Calculated properties

crystal	system	theory	remark	result
bare TiN(100) surface	surface Ti atom (bonded to 5 N, and to C of the adsorbate; 0.1 Å above the adsorbate-free surface's top heavy atom) beside the adsorbed product of the step GaMe3 → GaMe2* + Me*, 0.86 nm⁻² coverage	r2SCAN ΔSCF on r2SCAN+rVV10 geometries	its lab check passed, but had no case like this; the program warned about the relaxation's electronic state; the product may have lower forms	Ti 2p3/2 CLS relative to the substrate component 0.42 eV; Ti 2p3/2 CLS in the initial-state approximation, relative to the substrate peak 0.37 eV; screening component of the substrate-referenced titanium 2p3/2 binding-energy shift 0.05 eV
chlorinated rutile TiO2(110), with 2.6 terminal Cl and 2.6 bridging Cl per nm²	surface Ti atom (bonded to 5 O, and to O of the adsorbate; 2.5 Å below the adsorbate-free surface's top heavy atom) beside intact adsorbed EtOH, 0.87 nm⁻² coverage	PBEsol ΔSCF on r2SCAN+rVV10 geometries	its lab check passed, but had no case like this; the substrate's Ti line converged slowly; less sure, as electrons probably drifted into a level that the hole pulls down; less sure for a transition metal in a compound	Ti 2p3/2 CLS relative to the substrate component 0.11 eV